At the r2SCAN shifted to the HSE06 gap level, BaTa2O6 [Pmma] shows an E_onset (direct absorption, α = 1/μm) of 4.67 eV, a calculated onset–gap separation (E_onset − E_gap) of 0.61 eV, an E_onset (direct absorption, α = 10/μm) of 4.95 eV, an α_dir(589 nm) of 0.00 per μm and an ideal PCE at 0.5 μm absorber thickness (direct transitions only) of 0.0 %.

At the r2SCAN shifted to the HSE06 gap level, rhombohedral PbTiF6 [R-3m] shows an E_onset (direct absorption, α = 1/μm) of 6.11 eV, a calculated onset–gap separation (E_onset − E_gap) of 0.10 eV, an E_onset (direct absorption, α = 10/μm) of 6.19 eV, an α_dir(589 nm) of 0.00 per μm and an ideal PCE at 0.5 μm absorber thickness (direct transitions only) of 0.0 %.

According to r2SCAN+rVV10 shifted to the HSE06 gap, C28H22N2O18Sm2 [P-1] (remark: 4f levels left out) has an E_onset (direct absorption, α = 1/μm) of 4.10 eV, a calculated onset–gap separation (E_onset − E_gap) of 0.04 eV, an E_onset (direct absorption, α = 10/μm) of 4.11 eV, an α_dir(589 nm) of 0.00 per μm and an ideal PCE at 0.5 μm absorber thickness (direct transitions only) of 0.0 %.

According to r2SCAN shifted to the HSE06 gap, tetragonal Li2B4O7 [I41cd] has an E_onset (direct absorption, α = 1/μm) of 8.02 eV, a calculated onset–gap separation (E_onset − E_gap) of 0.26 eV, an E_onset (direct absorption, α = 10/μm) of 8.91 eV, an α_dir(589 nm) of 0.00 per μm and an ideal PCE at 0.5 μm absorber thickness (direct transitions only) of 0.0 %.

According to r2SCAN+rVV10 shifted to the HSE06 gap, monoclinic N2O4 [P21/c] has an E_onset (direct absorption, α = 1/μm) of 4.49 eV, a calculated onset–gap separation (E_onset − E_gap) of 0.28 eV, an E_onset (direct absorption, α = 10/μm) of 5.07 eV, an α_dir(589 nm) of 0.00 per μm and an ideal PCE at 0.5 μm absorber thickness (direct transitions only) of 0.0 %.

According to r2SCAN shifted to the HSE06 gap, trigonal AcZnPuO6 [P312] has an E_onset (direct absorption, α = 1/μm) of 2.90 eV, a calculated onset–gap separation (E_onset − E_gap) of 0.11 eV, an E_onset (direct absorption, α = 10/μm) of 3.05 eV, an α_dir(589 nm) of 0.00 per μm and an ideal PCE at 0.5 μm absorber thickness (direct transitions only) of 5.6 %.

According to r2SCAN+rVV10 shifted to the HSE06 gap, triclinic CsGdCl4 [P-1] has an E_onset (direct absorption, α = 1/μm) of 5.95 eV, a calculated onset–gap separation (E_onset − E_gap) of 0.06 eV, an E_onset (direct absorption, α = 10/μm) of 7.27 eV, an α_dir(589 nm) of 0.00 per μm and an ideal PCE at 0.5 μm absorber thickness (direct transitions only) of 0.0 %.

According to r2SCAN shifted to the HSE06 gap, trigonal BaAlIO6 [P312] has an E_onset (direct absorption, α = 1/μm) of 5.32 eV, a calculated onset–gap separation (E_onset − E_gap) of 0.55 eV, an E_onset (direct absorption, α = 10/μm) of 5.65 eV, an α_dir(589 nm) of 0.00 per μm and an ideal PCE at 0.5 μm absorber thickness (direct transitions only) of 0.0 %.

According to r2SCAN+U shifted to the HSE06 gap, rhombohedral RbMn(NO2)3 [R3] has an E_onset (direct absorption, α = 1/μm) of 4.00 eV, a calculated onset–gap separation (E_onset − E_gap) of 0.08 eV, an E_onset (direct absorption, α = 10/μm) of 4.17 eV, an α_dir(589 nm) of 0.00 per μm and an ideal PCE at 0.5 μm absorber thickness (direct transitions only) of 0.0 %.

According to r2SCAN shifted to the HSE06 gap, tetragonal Na3MoH8 [I-42m] has an E_onset (direct absorption, α = 1/μm) of 3.15 eV, a calculated onset–gap separation (E_onset − E_gap) of 0.17 eV, an E_onset (direct absorption, α = 10/μm) of 3.16 eV, an α_dir(589 nm) of 0.00 per μm and an ideal PCE at 0.5 μm absorber thickness (direct transitions only) of 1.0 %.

According to r2SCAN+rVV10 shifted to the HSE06 gap, rhombohedral FrAcSe2 [R-3m] has an E_onset (direct absorption, α = 1/μm) of 3.34 eV, a calculated onset–gap separation (E_onset − E_gap) of 0.16 eV, an E_onset (direct absorption, α = 10/μm) of 3.58 eV, an α_dir(589 nm) of 0.00 per μm and an ideal PCE at 0.5 μm absorber thickness (direct transitions only) of 1.9 %.

At the r2SCAN+rVV10 shifted to the HSE06 gap level, rhombohedral Ag2PbSnBr6 [R-3] shows an E_onset (direct absorption, α = 1/μm) of 2.90 eV, a calculated onset–gap separation (E_onset − E_gap) of 0.21 eV, an E_onset (direct absorption, α = 10/μm) of 3.03 eV, an α_dir(589 nm) of 0.00 per μm and an ideal PCE at 0.5 μm absorber thickness (direct transitions only) of 5.4 %.

According to r2SCAN shifted to the HSE06 gap, monoclinic SrO2 [C2/c] has an E_onset (direct absorption, α = 1/μm) of 5.52 eV, a calculated onset–gap separation (E_onset − E_gap) of 0.42 eV, an E_onset (direct absorption, α = 10/μm) of 5.73 eV, an α_dir(589 nm) of 0.00 per μm and an ideal PCE at 0.5 μm absorber thickness (direct transitions only) of 0.0 %.

At the r2SCAN+rVV10 shifted to the HSE06 gap level, Cs2ThBr5Cl [I4mm] shows an E_onset (direct absorption, α = 1/μm) of 5.47 eV, a calculated onset–gap separation (E_onset − E_gap) of 0.23 eV, an E_onset (direct absorption, α = 10/μm) of 5.56 eV, an α_dir(589 nm) of 0.00 per μm and an ideal PCE at 0.5 μm absorber thickness (direct transitions only) of 0.0 %.

At the r2SCAN+rVV10 shifted to the HSE06 gap level, monoclinic PrTbNBr3 [C2/m] (remark: 4f levels left out) shows an E_onset (direct absorption, α = 1/μm) of 3.41 eV, a calculated onset–gap separation (E_onset − E_gap) of 0.68 eV, an E_onset (direct absorption, α = 10/μm) of 4.10 eV, an α_dir(589 nm) of 0.00 per μm and an ideal PCE at 0.5 μm absorber thickness (direct transitions only) of 1.2 %.

According to r2SCAN+rVV10 shifted to the HSE06 gap, triclinic C10H10N4S [P-1] has an E_onset (direct absorption, α = 1/μm) of 3.21 eV, a calculated onset–gap separation (E_onset − E_gap) of 0.12 eV, an E_onset (direct absorption, α = 10/μm) of 3.32 eV, an α_dir(589 nm) of 0.00 per μm and an ideal PCE at 0.5 μm absorber thickness (direct transitions only) of 2.6 %.

According to r2SCAN+rVV10 shifted to the HSE06 gap, triclinic RbNaSiS3 [P-1] has an E_onset (direct absorption, α = 1/μm) of 4.37 eV, a calculated onset–gap separation (E_onset − E_gap) of 0.21 eV, an E_onset (direct absorption, α = 10/μm) of 5.05 eV, an α_dir(589 nm) of 0.00 per μm and an ideal PCE at 0.5 μm absorber thickness (direct transitions only) of 0.0 %.

According to r2SCAN+rVV10 shifted to the HSE06 gap, orthorhombic C12H12HoNaO12 [C2221] (remark: 4f levels left out) has an E_onset (direct absorption, α = 1/μm) of 4.46 eV, a calculated onset–gap separation (E_onset − E_gap) of 0.70 eV, an E_onset (direct absorption, α = 10/μm) of 4.51 eV, an α_dir(589 nm) of 0.00 per μm and an ideal PCE at 0.5 μm absorber thickness (direct transitions only) of 0.0 %.

According to r2SCAN shifted to the HSE06 gap, monoclinic NaPdF3 [P21/m] has an E_onset (direct absorption, α = 1/μm) of 3.16 eV, a calculated onset–gap separation (E_onset − E_gap) of 0.33 eV, an E_onset (direct absorption, α = 10/μm) of 3.22 eV, an α_dir(589 nm) of 0.00 per μm and an ideal PCE at 0.5 μm absorber thickness (direct transitions only) of 2.7 %.

According to r2SCAN+rVV10 shifted to the HSE06 gap, Cs2LiErBr6 [R-3m] (remark: 4f levels left out) has an E_onset (direct absorption, α = 1/μm) of 5.68 eV, a calculated onset–gap separation (E_onset − E_gap) of 0.22 eV, an E_onset (direct absorption, α = 10/μm) of 5.83 eV, an α_dir(589 nm) of 0.00 per μm and an ideal PCE at 0.5 μm absorber thickness (direct transitions only) of 0.0 %.

According to r2SCAN shifted to the HSE06 gap, rhombohedral SiBPN4 [R3] has an E_onset (direct absorption, α = 1/μm) of 6.08 eV, a calculated onset–gap separation (E_onset − E_gap) of 0.43 eV, an E_onset (direct absorption, α = 10/μm) of 6.09 eV, an α_dir(589 nm) of 0.00 per μm and an ideal PCE at 0.5 μm absorber thickness (direct transitions only) of 0.0 %.

At the r2SCAN shifted to the HSE06 gap with spin–orbit coupling level, monoclinic K3Bi2V3O12 [C2/c] shows an E_onset (direct absorption, α = 1/μm) of 3.93 eV, a calculated onset–gap separation (E_onset − E_gap) of 0.02 eV, an E_onset (direct absorption, α = 10/μm) of 4.19 eV, an α_dir(589 nm) of 0.00 per μm and an ideal PCE at 0.5 μm absorber thickness (direct transitions only) of 0.1 %.

At the r2SCAN shifted to the HSE06 gap with spin–orbit coupling level, trigonal K3ICl2 [P-3m1] shows an E_onset (direct absorption, α = 1/μm) of 4.99 eV, a calculated onset–gap separation (E_onset − E_gap) of 0.52 eV, an E_onset (direct absorption, α = 10/μm) of 6.18 eV, an α_dir(589 nm) of 0.00 per μm and an ideal PCE at 0.5 μm absorber thickness (direct transitions only) of 0.0 %.

According to r2SCAN+rVV10 shifted to the HSE06 gap, trigonal NaTmMgCl6 [P-31c] (remark: 4f levels left out) has an E_onset (direct absorption, α = 1/μm) of 6.83 eV, a calculated onset–gap separation (E_onset − E_gap) of 0.12 eV, an E_onset (direct absorption, α = 10/μm) of 7.05 eV, an α_dir(589 nm) of 0.00 per μm and an ideal PCE at 0.5 μm absorber thickness (direct transitions only) of 0.0 %.